Simulation summary

Task: estimate the HSE06-D3(BJ)//r²SCAN+rVV10 result for the etch step (*Ge)(*Si)SiF2 + HF(g) → (*Ge)SiF3 + *SiH (HF breaking the Si-Si back bond; once the site has reacted with 1 HF) on Si0.5Ge0.5(100)-(2×1), with one H on each dimer atom (at the Si that starts bonded to F at 1.60, F at 1.61, Si at 2.35 and Ge at 2.39 Å, whose 2.35 Å bond breaks, 1.22 nm² cell) (remark: not checked against measurements; one random arrangement of the alloy).
Answer: adsorption energy before reaction (negative if bound) -0.25 eV and reaction energy (from the separated reactants to the product) -1.09 eV

Task: estimate the r²SCAN+rVV10 result for an isolated Al atom adsorbed at the B-type ledge of Cu(111) (triangular microfacet geometry) (remark: the adatom is metastable, as it's lower once it enters or rearranges the surface).
Answer: energy at the step's foot relative to the terrace -0.885 eV

Task: estimate the r2SCAN result for a Si dangling bond (backed by two Si and one O) near the interface of Al2O3 on Si(001) (0.6 Å into the Si from interface 2, the lower (001) face of Si against Al2O3) (remark: one site in one model; the same calculation in HSE06 failed its lab check).
Answer: effective correlation energy U (charge 0) 0.29 eV

Q: What does rev-vdW-DF2 give for the AlH3Cl adsorbate on Mo(110) (remark: a bond is so stretched that an adsorbate may be little more than its pieces; some starts fell apart, so it may be short-lived)?
A: The shortest bond from adsorbate Al to surface Mo is 2.69 Å, the shortest bond from adsorbate H to surface Mo is 1.83 Å, the Al-Cl bond length within the adsorbate is 2.11 Å and the Al-H bond length within the adsorbate is 1.84 Å.